orthorhombic NbV2CN2 [No. 38] (lattice fixed to that of NbMo2CN2) was studied in LDA, where its calculated band gap equals 0.00 eV.
Within LDA, rhombohedral Li4NCl [No. 166] (under biaxial strain of -1% in the (0001) plane) is found to have a calculated band gap of 1.58 eV.
Within r2SCAN+D3(BJ)-ATM, rhombohedral Ga3AlP2As2 [No. 160] (under biaxial strain of +1% in the (11-20) plane) is found to have a calculated band gap of 1.51 eV.
Within r2SCAN, Nowotny–Juza LiZnAs is found to have a calculated band gap of 1.23 eV. In experiments on it, the band gap is 1.51 eV.